DFT results

r²SCAN+rVV10 gives AgInF4 (I-4m2) an atomic volume of 17.8 A^3/atom.